DFT results

compound; symmetry; case; method; cell spin magnetic moment [μ_B]; largest local magnetic moment (spin contribution) [μ_B]
tetragonal Ag₂InBSe₄; I4̄, No. 82; Ti_In, 1 in 4; DFT (PBEsol); 0.948; 0.744